compound & case & theory & remark & μ_Ta in the PAW sphere at defect charge state q = -2 [μB] \\
\hline
stibnite (Sb2S3) & tantalum incorporated on the antimony sublattice, 4c site, 5-fold coordinated by sulfur, average site–S distance 2.70 Å & r2SCAN+rVV10 & a lower state may be missing; the spin is unsure & 0.97 \\